Simulation summary

Crystal  Symmetry  System  Method  Remark  Surface energy σ [J m⁻²]
gadolinium yttrium oxide (Gd₃YO₆)  R3̄, #148  (112̄3)-oriented surface  r²SCAN+rVV10  -  1.46
tungsten nitride (WN₂)  Fd3̄m, #227  (211)-oriented surface  r²SCAN  may be polar  1.43
beryllium aluminum tin arsenide (Be₈AlSn₇As₁₆)  I4̄, #82  (101)-oriented surface  r²SCAN  -  0.85
Cs3Au2  Pnma  (100) surface  r²SCAN  -  0.15
intermetallic MgPd₂Al(110) slab  P4/mmm, #123  -  r²SCAN  -  1.32
intermetallic YNiZn(101) slab  Pnma, #62  spin-restricted  r²SCAN  -  1.29
scandium molybdenum nitride (Sc₃MoN₄)  C2/m, #12  (101)-oriented surface  r²SCAN  -  1.50
NbSe2Br2  P-1  (214) surface  r²SCAN+rVV10  -  0.24